DFT results

- corundum-type Mg4Ta2O9, P-3c1 chemical order, 67% hetero-pairs: SevenNet-l3i5 (machine-learned potential) energy relative to the P-3c1 ordering with 50% unlike pairs 60.34 meV/atom